First-principles data

According to LDA, MgBrAt (C2/m) has an average electron effective mass of 0.19 m₀.